First-principles data

r2SCAN gives PdCoIr2Si2 [P3m1, trigonal] a V/N of 13.2 Å³ per atom. HSE06 predicts that AlCr2YO6 [R3, rhombohedral] (ordered, space group R3, 12% unlike pairs) (remark: not the ground state) has a calculated band-gap energy of 4.21 eV.